Computed values

amorphous In-Ga-Zn-O (In:Ga:Zn = 5:1:6), Zn atom (bonded to 4 O at 1.93 to 2.12 Å), undefected host, quenched structure no. 6 by r²SCAN with semicore states (remark: such values missed their lab check; a learned potential made the glass) => ⁶⁷Zn quadrupole coupling C_Q (eQV_zz/h) 23.4 MHz
Al in Fm-3m, kink in the step along [011] on the (100) surface, unreconstructed, from the vicinal (11 -2 1) surface with kinks 8.5 Å apart and terraces 10.4 Å wide, for the Al atom with 11 neighbours within 3.41 Å by DFT-PBEsol => z − z_bulk (z along the outward normal of the vicinal surface) 0.03 angstrom, average relative bond-length change Δd/d_bulk 0.1 %
rutile tin(IV) oxide, N_O-N_O associate, charge 0, spin 1, about C2h symmetry, nucleus: O with 3 Sn at 2.04 to 2.08 Å, 2.66 Å from the atom with the most spin, mean of 2 alike by r²SCAN on HSE06 geometries => ¹⁷O NQCC 5.95 MHz, local spin population from Voronoi analysis 0.001 electrons
4H-carborundum, O_C-Sc_Si associate, 4H polytype, charge 0, spin 1/2, on the hexagonal site of C and the quasi-cubic site of Si, about C1 symmetry, nucleus: C with 4 Si at 1.86 to 1.89 Å, 1.86 Å from the atom with the most spin, the lower in isotropic coupling's size of 2 such by DD-PBE0 on HSE06 geometries => isotropic HFCC for ¹³C 19.6 MHz, ¹³C anisotropic hyperfine parameter b (A∥ = a + 2b) 5.23 MHz, local spin population from Voronoi analysis 0.058 electrons